Simulation summary

According to r2SCAN+rVV10, NiNb2Se6 (C2/m, no. 12) has an atomic volume of 21.8 Å³/atom.

According to SevenNet-l3i5 (machine-learned potential), Fe2NiAl2B2 (Cmmm) has an atomic volume of 10.1 Å³/atom.